First-principles data

Zr₂N in P3̄m1, No. 164 was studied in DFT (r2SCAN), where its G equals 74 GPa and its Young modulus equals 193 GPa.
Cu₃Ni₂La in P6/mmm, No. 191 was studied in DFT (r2SCAN), where its G equals 53 GPa and its Young modulus equals 140 GPa.
Within DFT (r2SCAN), Ti8W2Os in C2/m is found to have a G of 57 GPa and a Young modulus of 153 GPa.
Within DFT (r2SCAN), HgLiAsO₄ in Cmcm, No. 63 is found to have a G of 19 GPa and a Young modulus of 54 GPa.
Within DFT (r2SCAN), IrPrGe in Pnma, No. 62 is found to have a G of 50 GPa and a Young modulus of 132 GPa.
Within DFT (r2SCAN), Rh₃Mg in Pm3̄m, No. 221 is found to have a G of 63 GPa and a Young modulus of 171 GPa.
Within DFT (r2SCAN), Al₁₀MgO₁₆ in Cm, No. 8 is found to have a G of 115 GPa and a Young modulus of 293 GPa.
Within DFT (r2SCAN), Tb₃Pr₂Si₄ in Pnma, No. 62 is found to have a G of 44 GPa and a Young modulus of 110 GPa.
Ga₇Ir₂Sc in I4/mmm, No. 139 was studied in DFT (r2SCAN), where its G equals 44 GPa and its Young modulus equals 118 GPa.
Within DFT (r2SCAN), Ba2CaSeO6 in Fm-3m is found to have a G of 75 GPa and a Young modulus of 187 GPa.
Within r2SCAN+rVV10, LuIrBr in P-3m1 is found to have a G of 18 GPa and a Young modulus of 48 GPa.
KAsSe₂ in Cc, No. 9 was studied in r2SCAN+rVV10, where its G equals 9 GPa and its Young modulus equals 23 GPa.
Within r2SCAN+rVV10, K2AuGa in R3m is found to have a G of 3 GPa and a Young modulus of 8 GPa.
chalcopyrite BeGeP₂ was studied in r2SCAN+rVV10, where its G equals 71 GPa and its Young modulus equals 170 GPa.
BiNaSe₂ in R3̄m, No. 166 was studied in DFT (r2SCAN), where its G equals 24 GPa and its Young modulus equals 59 GPa.
BiZnPd₆ in P4/mmm, No. 123 was studied in DFT (r2SCAN), where its G equals 39 GPa and its Young modulus equals 109 GPa.
rock-salt ZrN was studied in DFT-PBEsol, where its G equals 161 GPa and its Young modulus equals 404 GPa. When ZrN (Fm-3m) is measured, the shear modulus is 160 GPa and the Young's modulus is 500 GPa (cubic).
Zn₃PtCa₄ in Pmm2, No. 25 was studied in DFT (r2SCAN), where its G equals 19 GPa and its Young modulus equals 49 GPa.
Within r2SCAN+rVV10, Sc₃GeS₂ in Immm, No. 71 is found to have a G of 67 GPa and a Young modulus of 164 GPa.
Within DFT (r2SCAN), Mo₂Nd₃Li₃O₁₂ in Ia3̄d, No. 230 is found to have a G of 73 GPa and a Young modulus of 185 GPa.
Within r2SCAN+rVV10, LiBa2In3 in Cm is found to have a G of 17 GPa and a Young modulus of 42 GPa.
PdMnF₆ in R3̄, No. 148 was studied in r2SCAN+rVV10, where its G equals 31 GPa and its Young modulus equals 78 GPa.
Within r2SCAN+rVV10, Pd₆S in P3̄1c, No. 163 is found to have a G of 35 GPa and a Young modulus of 99 GPa.
CdZr₃C₂ in P6₃/mmc, No. 194 was studied in DFT (r2SCAN), where its G equals 70 GPa and its Young modulus equals 179 GPa.
Within DFT (r2SCAN), SnZnK₂Te₄ in I4̄2m, No. 121 is found to have a G of 12 GPa and a Young modulus of 30 GPa.
Within DFT (r2SCAN), Nb₃TiC₄ in Cmmm, No. 65 is found to have a G of 213 GPa and a Young modulus of 517 GPa.
Within DFT (r2SCAN), Ti4MoC4 in I4/m is found to have a G of 154 GPa and a Young modulus of 379 GPa.
Within r2SCAN+U, NbCuO₃F in P1̄, No. 2 is found to have a G of 51 GPa and a Young modulus of 132 GPa.
Within DFT (r2SCAN), NiAuSn2 in P-3m1 is found to have a G of 40 GPa and a Young modulus of 107 GPa.
Within DFT (r2SCAN), Rb₂CN₂ in C2/m, No. 12 is found to have a G of 10 GPa and a Young modulus of 26 GPa.
Within r2SCAN+rVV10, SnHgCu₂TeSe₃ in Cm, No. 8 is found to have a G of 20 GPa and a Young modulus of 55 GPa.
Within DFT (r2SCAN), MoTa₈Zn₇O₂₈ in P1, No. 1 is found to have a G of 52 GPa and a Young modulus of 137 GPa.